Relaxed structures from a DFT study of pyridine adsorbed on α-quartz SiO2(10-10) with 7.6 vicinal silanols per nm²

They can include metastable forms and reference structures, such as a clean host or a free molecule. Learned potentials proposed many of the starting structures, and made any amorphous part.

A slab (C5H25NO70Si30), relaxed in r2SCAN+rVV10 with the first 50 atoms held:
131
Lattice="11.1211 0 0 0.9374 11.7659 0 0 0 30" pbc="T T F"
O 2.27 1.44 5
O 9.13 3.794 5
O 4.869 6.147 5
O 11.729 8.5 5
O 7.468 10.853 5
H 1.326 1.627 5.058
H 8.186 3.98 5.058
H 3.925 6.333 5.058
H 10.785 8.686 5.058
H 6.524 11.04 5.058
H 9.507 0.821 5.15
H 5.245 3.174 5.15
H 0.985 5.527 5.15
H 7.845 7.88 5.15
H 3.584 10.234 5.15
O 10.154 1.363 5.607
O 5.894 3.716 5.607
O 1.633 6.069 5.607
O 8.493 8.422 5.607
O 4.232 10.776 5.607
Si 2.844 0.477 6.166
Si 9.704 2.83 6.166
Si 5.443 5.183 6.166
Si 1.182 7.536 6.166
Si 8.042 9.889 6.166
O 4.239 1.069 6.729
O 11.099 3.422 6.729
O 6.838 5.776 6.729
O 2.577 8.129 6.729
O 9.437 10.482 6.729
O 1.736 0.404 7.335
O 8.596 2.757 7.335
O 4.335 5.111 7.335
O 11.195 7.464 7.335
O 6.935 9.817 7.335
O 6.589 1.14 7.897
O 2.328 3.493 7.897
O 9.188 5.846 7.897
O 4.928 8.199 7.897
O 11.788 10.553 7.897
Si 5.005 1.33 8.123
Si 0.744 3.684 8.123
Si 7.604 6.037 8.123
Si 3.343 8.39 8.123
Si 10.203 10.743 8.123
Si 8.002 1.723 8.425
Si 3.741 4.076 8.425
Si 10.601 6.429 8.425
Si 6.34 8.782 8.425
Si 2.079 11.135 8.425
O 9.002 0.481 8.654
O 4.743 2.835 8.651
O 0.482 5.189 8.65
O 7.346 7.543 8.652
O 3.084 9.896 8.651
O 4.456 0.284 9.223
O 11.313 2.638 9.22
O 7.026 4.982 9.199
O 2.787 7.345 9.227
O 9.667 9.693 9.223
O 0.944 0.159 9.816
O 7.793 2.506 9.816
O 3.519 4.854 9.817
O 10.412 7.213 9.821
O 6.15 9.569 9.817
Si 0.598 1.626 10.405
Si 7.432 3.975 10.388
Si 3.21 6.327 10.411
Si 10.139 8.698 10.396
Si 5.809 11.036 10.402
O 8.744 4.566 11.121
O 4.562 6.882 11.098
O 11.5 9.261 11.076
O 1.907 2.188 11.174
O 7.129 11.601 11.153
O 10.439 1.501 11.383
O 6.172 3.839 11.383
O 4.545 10.911 11.399
O 1.988 6.218 11.46
O 8.944 8.631 11.472
O 11.129 4.609 12.245
O 6.952 7.034 12.171
O 4.258 2.306 12.411
Si 5.369 7.233 12.449
O 2.658 9.348 12.447
O 9.477 11.709 12.421
Si 6.95 0.196 12.532
Si 9.561 4.887 12.471
Si 1.072 9.621 12.49
Si 2.67 2.542 12.554
Si 8.368 7.662 12.632
Si 9.999 0.615 12.663
Si 5.717 2.971 12.676
Si 1.426 5.3 12.677
Si 4.127 9.999 12.672
O 5.181 8.795 12.84
O 6.752 1.75 12.898
O 9.387 6.438 12.886
O 11.991 11.175 12.856
O 2.444 4.081 12.96
O 2.149 1.549 13.75
O 9.03 3.929 13.69
O 4.873 6.309 13.677
O 11.56 8.697 13.688
O 7.329 11.01 13.744
H 8.096 3.986 13.947
H 0.93 7.058 13.941
H 10.623 8.802 13.911
H 2.912 -0.001 14.019
O 10.156 1.497 14.009
H 1.211 1.587 13.998
H 9.737 2.384 14.003
O 5.865 3.882 13.997
H 5.46 4.785 13.957
O 1.293 6.156 14.03
O 8.357 8.504 14.018
H 7.963 9.402 13.976
O 4.298 10.893 14.015
H 6.381 11.056 13.963
H 4.606 6.83 14.538
H 2.326 7.641 15.744
N 4.372 7.814 15.712
H 6.408 8.129 15.754
C 3.165 8.217 16.116
C 5.452 8.482 16.129
C 2.992 9.309 16.954
C 5.369 9.577 16.974
H 1.995 9.61 17.249
H 6.27 10.091 17.282
C 4.114 10 17.39
H 4.012 10.861 18.038

A slab (C5H25NO70Si30), relaxed in r2SCAN+rVV10 with the first 50 atoms held:
131
Lattice="11.1211 0 0 0.9374 11.7659 0 0 0 30" pbc="T T F"
O 2.27 1.44 5
O 9.13 3.794 5
O 4.869 6.147 5
O 11.729 8.5 5
O 7.468 10.853 5
H 1.326 1.627 5.058
H 8.186 3.98 5.058
H 3.925 6.333 5.058
H 10.785 8.686 5.058
H 6.524 11.04 5.058
H 9.507 0.821 5.15
H 5.245 3.174 5.15
H 0.985 5.527 5.15
H 7.845 7.88 5.15
H 3.584 10.234 5.15
O 10.154 1.363 5.607
O 5.894 3.716 5.607
O 1.633 6.069 5.607
O 8.493 8.422 5.607
O 4.232 10.776 5.607
Si 2.844 0.477 6.166
Si 9.704 2.83 6.166
Si 5.443 5.183 6.166
Si 1.182 7.536 6.166
Si 8.042 9.889 6.166
O 4.239 1.069 6.729
O 11.099 3.422 6.729
O 6.838 5.776 6.729
O 2.577 8.129 6.729
O 9.437 10.482 6.729
O 1.736 0.404 7.335
O 8.596 2.757 7.335
O 4.335 5.111 7.335
O 11.195 7.464 7.335
O 6.935 9.817 7.335
O 6.589 1.14 7.897
O 2.328 3.493 7.897
O 9.188 5.846 7.897
O 4.928 8.199 7.897
O 11.788 10.553 7.897
Si 5.005 1.33 8.123
Si 0.744 3.684 8.123
Si 7.604 6.037 8.123
Si 3.343 8.39 8.123
Si 10.203 10.743 8.123
Si 8.002 1.723 8.425
Si 3.741 4.076 8.425
Si 10.601 6.429 8.425
Si 6.34 8.782 8.425
Si 2.079 11.135 8.425
O 4.745 2.837 8.65
O 9.008 0.483 8.652
O 0.481 5.188 8.653
O 7.343 7.542 8.652
O 3.082 9.895 8.65
O 4.452 0.286 9.23
O 11.328 2.633 9.221
O 7.055 4.991 9.223
O 2.793 7.345 9.221
O 9.622 9.688 9.196
O 0.952 0.154 9.821
O 7.811 2.509 9.818
O 3.545 4.867 9.816
O 10.392 7.213 9.815
O 6.119 9.561 9.817
Si 0.685 1.64 10.394
Si 7.473 3.976 10.402
Si 3.197 6.332 10.406
Si 10.023 8.68 10.386
Si 5.803 11.031 10.414
O 2.051 2.207 11.063
O 8.798 4.54 11.147
O 11.328 9.274 11.128
O 7.147 11.582 11.121
O 4.504 6.893 11.18
O 6.213 3.854 11.402
O 1.913 6.207 11.379
O 8.757 8.541 11.374
O 10.623 1.578 11.482
O 4.571 10.917 11.451
O 9.554 11.756 12.143
O 2.594 9.31 12.243
O 4.322 2.288 12.441
O 11.14 4.649 12.427
O 6.853 7.019 12.428
Si 7.038 0.178 12.455
Si 2.737 2.564 12.481
Si 9.549 4.902 12.529
Si 1.027 9.591 12.477
Si 10.029 0.606 12.629
Si 5.263 7.25 12.562
Si 5.789 2.942 12.673
Si 1.478 5.322 12.662
Si 8.316 7.68 12.676
Si 4.01 10.004 12.672
O 6.842 1.739 12.848
O 2.535 4.117 12.85
O 9.35 6.457 12.89
O 11.976 11.142 12.893
O 5.032 8.79 12.964
O 2.099 1.639 13.675
O 8.984 3.953 13.74
O 11.619 8.631 13.696
O 7.518 11.024 13.701
O 4.739 6.259 13.758
H 2.577 0.002 13.93
H 1.165 1.756 13.905
H 10.683 8.684 13.95
O 10.003 1.444 14.017
H 9.612 2.343 13.972
O 5.95 3.836 14.016
H 8.037 4.003 13.956
H 5.499 4.708 14.019
O 1.641 6.206 14.007
H 3.799 6.296 14
H 1.216 7.09 14.004
O 8.486 8.591 13.994
H 8.09 9.499 13.959
O 3.875 10.865 14.022
H 7.282 11.548 14.57
H 4.049 0.407 15.728
N 6.074 0.754 15.74
H 8.075 1.238 15.824
C 4.828 1.058 16.112
C 7.084 1.514 16.173
C 4.544 2.14 16.93
C 6.889 2.607 17.002
H 3.518 2.36 17.197
H 7.735 3.2 17.325
C 5.593 2.928 17.381
H 5.403 3.787 18.013

A slab (C5H25NO70Si30), relaxed in r2SCAN+rVV10 with the first 50 atoms held:
131
Lattice="11.1211 0 0 0.9374 11.7659 0 0 0 30" pbc="T T F"
O 2.27 1.44 5
O 9.13 3.794 5
O 4.869 6.147 5
O 11.729 8.5 5
O 7.468 10.853 5
H 1.326 1.627 5.058
H 8.186 3.98 5.058
H 3.925 6.333 5.058
H 10.785 8.686 5.058
H 6.524 11.04 5.058
H 9.507 0.821 5.15
H 5.245 3.174 5.15
H 0.985 5.527 5.15
H 7.845 7.88 5.15
H 3.584 10.234 5.15
O 10.154 1.363 5.607
O 5.894 3.716 5.607
O 1.633 6.069 5.607
O 8.493 8.422 5.607
O 4.232 10.776 5.607
Si 2.844 0.477 6.166
Si 9.704 2.83 6.166
Si 5.443 5.183 6.166
Si 1.182 7.536 6.166
Si 8.042 9.889 6.166
O 4.239 1.069 6.729
O 11.099 3.422 6.729
O 6.838 5.776 6.729
O 2.577 8.129 6.729
O 9.437 10.482 6.729
O 1.736 0.404 7.335
O 8.596 2.757 7.335
O 4.335 5.111 7.335
O 11.195 7.464 7.335
O 6.935 9.817 7.335
O 6.589 1.14 7.897
O 2.328 3.493 7.897
O 9.188 5.846 7.897
O 4.928 8.199 7.897
O 11.788 10.553 7.897
Si 5.005 1.33 8.123
Si 0.744 3.684 8.123
Si 7.604 6.037 8.123
Si 3.343 8.39 8.123
Si 10.203 10.743 8.123
Si 8.002 1.723 8.425
Si 3.741 4.076 8.425
Si 10.601 6.429 8.425
Si 6.34 8.782 8.425
Si 2.079 11.135 8.425
O 9.003 0.481 8.653
O 4.744 2.835 8.651
O 0.482 5.189 8.65
O 7.346 7.543 8.652
O 3.084 9.896 8.651
O 4.455 0.284 9.223
O 11.313 2.638 9.22
O 7.025 4.982 9.198
O 2.788 7.345 9.228
O 9.667 9.694 9.223
O 0.944 0.159 9.816
O 7.793 2.506 9.816
O 3.519 4.854 9.817
O 10.412 7.213 9.821
O 6.151 9.569 9.817
Si 0.597 1.626 10.405
Si 7.432 3.975 10.387
Si 3.211 6.327 10.411
Si 10.135 8.697 10.397
Si 5.807 11.036 10.403
O 8.745 4.568 11.118
O 4.566 6.882 11.097
O 11.494 9.26 11.082
O 1.905 2.189 11.174
O 7.126 11.602 11.156
O 10.438 1.5 11.383
O 6.174 3.84 11.385
O 4.542 10.908 11.398
O 1.99 6.218 11.461
O 8.935 8.629 11.466
O 11.13 4.609 12.241
O 6.951 7.03 12.184
O 4.258 2.307 12.407
O 2.654 9.347 12.449
O 9.475 11.71 12.42
Si 6.948 0.196 12.534
Si 9.562 4.889 12.468
Si 5.366 7.232 12.452
Si 1.069 9.62 12.494
Si 2.67 2.542 12.553
Si 8.368 7.662 12.633
Si 9.997 0.615 12.663
Si 5.716 2.972 12.676
Si 1.426 5.3 12.676
Si 4.124 9.998 12.672
O 5.179 8.794 12.842
O 6.75 1.75 12.901
O 9.391 6.44 12.882
O 11.989 11.175 12.858
O 2.444 4.08 12.962
O 2.15 1.548 13.749
O 9.03 3.931 13.687
O 4.862 6.308 13.677
O 11.557 8.697 13.693
O 7.329 11.008 13.745
H 8.096 3.99 13.945
H 0.926 7.058 13.94
H 10.619 8.798 13.913
H 2.912 -0.001 14.019
O 10.154 1.499 14.008
H 1.212 1.587 13.998
H 9.736 2.386 14.002
O 5.86 3.882 13.998
H 5.454 4.785 13.957
O 1.289 6.155 14.03
O 8.366 8.507 14.017
H 7.97 9.404 13.977
O 4.297 10.892 14.015
H 6.381 11.052 13.963
H 4.594 6.827 14.539
H 2.309 7.612 15.745
N 4.353 7.809 15.715
H 6.385 8.145 15.761
C 3.141 8.195 16.121
C 5.425 8.485 16.138
C 2.956 9.278 16.968
C 5.33 9.571 16.992
H 1.956 9.566 17.263
H 6.224 10.093 17.306
C 4.07 9.977 17.41
H 3.958 10.833 18.064

A slab (C5H25NO70Si30), relaxed in r2SCAN+rVV10 with the first 50 atoms held:
131
Lattice="11.1211 0 0 0.9374 11.7659 0 0 0 30" pbc="T T F"
O 2.27 1.44 5
O 9.13 3.794 5
O 4.869 6.147 5
O 11.729 8.5 5
O 7.468 10.853 5
H 1.326 1.627 5.058
H 8.186 3.98 5.058
H 3.925 6.333 5.058
H 10.785 8.686 5.058
H 6.524 11.04 5.058
H 9.507 0.821 5.15
H 5.245 3.174 5.15
H 0.985 5.527 5.15
H 7.845 7.88 5.15
H 3.584 10.234 5.15
O 10.154 1.363 5.607
O 5.894 3.716 5.607
O 1.633 6.069 5.607
O 8.493 8.422 5.607
O 4.232 10.776 5.607
Si 2.844 0.477 6.166
Si 9.704 2.83 6.166
Si 5.443 5.183 6.166
Si 1.182 7.536 6.166
Si 8.042 9.889 6.166
O 4.239 1.069 6.729
O 11.099 3.422 6.729
O 6.838 5.776 6.729
O 2.577 8.129 6.729
O 9.437 10.482 6.729
O 1.736 0.404 7.335
O 8.596 2.757 7.335
O 4.335 5.111 7.335
O 11.195 7.464 7.335
O 6.935 9.817 7.335
O 6.589 1.14 7.897
O 2.328 3.493 7.897
O 9.188 5.846 7.897
O 4.928 8.199 7.897
O 11.788 10.553 7.897
Si 5.005 1.33 8.123
Si 0.744 3.684 8.123
Si 7.604 6.037 8.123
Si 3.343 8.39 8.123
Si 10.203 10.743 8.123
Si 8.002 1.723 8.425
Si 3.741 4.076 8.425
Si 10.601 6.429 8.425
Si 6.34 8.782 8.425
Si 2.079 11.135 8.425
O 9.006 0.483 8.651
O 4.742 2.834 8.653
O 0.483 5.189 8.652
O 7.343 7.542 8.651
O 3.085 9.896 8.652
O 4.468 0.281 9.222
O 11.315 2.638 9.222
O 7.052 4.991 9.22
O 2.764 7.335 9.198
O 9.648 9.698 9.228
O 0.951 0.156 9.817
O 7.804 2.513 9.817
O 3.532 4.859 9.816
O 10.379 7.207 9.817
O 6.151 9.567 9.821
Si 0.612 1.624 10.402
Si 7.458 3.979 10.405
Si 3.17 6.328 10.387
Si 10.07 8.68 10.412
Si 5.876 11.051 10.396
O 4.481 6.92 11.121
O 11.422 9.234 11.102
O 7.237 11.614 11.077
O 1.933 2.189 11.15
O 8.767 4.542 11.174
O 10.47 1.5 11.4
O 6.179 3.855 11.384
O 1.909 6.192 11.383
O 8.847 8.571 11.46
O 4.681 10.985 11.471
O 6.867 6.96 12.241
O 2.692 9.387 12.173
O 4.279 2.297 12.421
O 11.118 4.66 12.413
O 9.518 11.702 12.442
Si 6.995 0.209 12.49
Si 2.689 2.549 12.531
Si 5.299 7.241 12.47
Si 1.109 9.587 12.452
Si 9.529 4.895 12.555
Si 4.107 10.015 12.632
Si 10.049 0.587 12.671
Si 5.738 2.968 12.663
Si 1.456 5.325 12.676
Si 8.283 7.652 12.675
O 0.92 11.149 12.842
O 6.793 1.762 12.856
O 2.491 4.104 12.898
O 5.129 8.792 12.883
O 9.302 6.434 12.961
O 2.129 1.596 13.742
O 9.007 3.902 13.75
O 4.768 6.283 13.69
O 11.736 8.666 13.683
O 7.3 11.051 13.689
H 3.834 6.341 13.947
H 7.784 9.411 13.937
H 6.363 11.155 13.911
O 10.217 1.48 14.014
H 1.183 1.643 13.961
H 9.769 2.353 14.017
O 5.895 3.851 14.009
H 8.069 3.942 13.998
H 5.476 4.738 14.003
O 1.606 6.236 13.997
H 1.202 7.14 13.957
O 8.145 8.508 14.028
O 4.099 10.857 14.018
H 3.704 11.755 13.976
H 11.48 9.189 14.547
H 9.193 9.976 15.707
N 11.236 10.179 15.714
H 2.145 10.524 15.792
C 10.015 10.57 16.088
C 1.177 10.868 16.143
C 9.809 11.67 16.907
C 0.123 0.206 16.972
H 7.865 0.196 17.176
H 1.01 0.737 17.292
C 9.975 0.617 17.355
H 9.848 1.487 17.988

A slab (C5H25NO70Si30), relaxed in r2SCAN+rVV10 with the first 50 atoms held:
131
Lattice="11.1211 0 0 0.9374 11.7659 0 0 0 30" pbc="T T F"
O 2.27 1.44 5
O 9.13 3.794 5
O 4.869 6.147 5
O 11.729 8.5 5
O 7.468 10.853 5
H 1.326 1.627 5.058
H 8.186 3.98 5.058
H 3.925 6.333 5.058
H 10.785 8.686 5.058
H 6.524 11.04 5.058
H 9.507 0.821 5.15
H 5.245 3.174 5.15
H 0.985 5.527 5.15
H 7.845 7.88 5.15
H 3.584 10.234 5.15
O 10.154 1.363 5.607
O 5.894 3.716 5.607
O 1.633 6.069 5.607
O 8.493 8.422 5.607
O 4.232 10.776 5.607
Si 2.844 0.477 6.166
Si 9.704 2.83 6.166
Si 5.443 5.183 6.166
Si 1.182 7.536 6.166
Si 8.042 9.889 6.166
O 4.239 1.069 6.729
O 11.099 3.422 6.729
O 6.838 5.776 6.729
O 2.577 8.129 6.729
O 9.437 10.482 6.729
O 1.736 0.404 7.335
O 8.596 2.757 7.335
O 4.335 5.111 7.335
O 11.195 7.464 7.335
O 6.935 9.817 7.335
O 6.589 1.14 7.897
O 2.328 3.493 7.897
O 9.188 5.846 7.897
O 4.928 8.199 7.897
O 11.788 10.553 7.897
Si 5.005 1.33 8.123
Si 0.744 3.684 8.123
Si 7.604 6.037 8.123
Si 3.343 8.39 8.123
Si 10.203 10.743 8.123
Si 8.002 1.723 8.425
Si 3.741 4.076 8.425
Si 10.601 6.429 8.425
Si 6.34 8.782 8.425
Si 2.079 11.135 8.425
O 9.004 0.482 8.651
O 4.746 2.837 8.651
O 0.484 5.19 8.652
O 7.342 7.541 8.653
O 3.082 9.894 8.653
O 4.434 0.28 9.208
O 11.301 2.636 9.218
O 7.059 4.987 9.219
O 2.791 7.342 9.222
O 9.654 9.695 9.22
O 0.933 0.152 9.818
O 7.812 2.507 9.82
O 3.545 4.859 9.818
O 10.405 7.217 9.817
O 6.132 9.568 9.816
Si 0.629 1.631 10.4
Si 7.504 3.984 10.397
Si 3.215 6.33 10.4
Si 10.066 8.685 10.405
Si 5.787 11.038 10.395
O 1.994 2.217 11.049
O 8.847 4.553 11.106
O 4.547 6.893 11.129
O 7.106 11.625 11.122
O 11.382 9.249 11.16
O 6.274 3.89 11.432
O 1.966 6.205 11.416
O 8.794 8.563 11.392
O 4.532 10.915 11.402
O 10.547 1.524 11.469
O 4.329 2.31 12.288
O 9.49 11.697 12.256
Si 2.741 2.541 12.441
O 11.164 4.643 12.41
O 6.892 6.989 12.4
O 2.614 9.362 12.397
Si 6.979 0.189 12.476
Si 9.577 4.908 12.502
Si 5.304 7.247 12.51
Si 1.026 9.599 12.541
Si 9.98 0.603 12.68
Si 5.768 2.959 12.656
Si 1.502 5.3 12.677
Si 8.344 7.671 12.667
Si 4.074 10.021 12.676
O 6.796 1.74 12.884
O 2.533 4.077 12.882
O 9.396 6.465 12.867
O 5.112 8.801 12.874
O 11.925 11.138 12.948
O 2.159 1.532 13.581
O 8.983 3.978 13.71
O 4.734 6.295 13.715
O 11.619 8.611 13.737
O 7.394 10.995 13.694
H 3.794 6.364 13.948
H 2.877 0.012 14.027
O 9.905 1.45 14.044
H 9.539 2.354 13.994
O 5.843 3.832 14.017
H 8.049 4.065 13.956
H 5.42 4.715 13.996
O 1.647 6.182 14.027
H 1.219 7.066 14.022
O 8.486 8.553 14.012
H 10.686 8.664 14
H 8.072 9.441 14.01
O 4.224 10.89 14.025
H 6.478 11.079 14.003
H 1.599 1.876 14.291
H 3.322 4.647 15.933
H 0.847 4.346 16.02
C 1.511 3.511 16.211
C 2.889 3.681 16.161
C 3.705 2.583 16.403
H 4.785 2.685 16.362
H 11.066 2.057 16.538
C 1.01 2.246 16.5
C 1.914 1.211 16.727
N 3.238 1.363 16.681
H 1.556 0.209 16.946
